First-principles data

* Si(001)-(2×1):H surface (termination intact outside the sites involved), band of the antisymmetric Ge-H stretch of GeH3 bonded to Ge (2 modes per cell) at the reacting site after the step GeH4(g) → GeH3* + H* (at the two atoms of one dimer (bare Ge and bare Ge)), cell covering 2.4 square nanometres: rev-vdW-DF2 (remark: the product may have lower forms) average bond length for the stretching mode 1.541 Å
* amorphous SiO2 with 4.1 OH per nm², band of the Si-O stretch of OH bonded to Si (mixed with the motion of the slab's own bonds; one mode per cell) at the reacting site after the step O-H* + SiMe3Cl → O-SiMe2Cl* + CH4, 1.5 nm² cell: r²SCAN+rVV10 (remark: one small patch, and a learned potential made the glass; the product may have lower forms) average bond length for the stretching mode 1.630 Å, bond-parallel Cartesian force constant k_∥ between the two bonded atoms 25.8 eV/Å²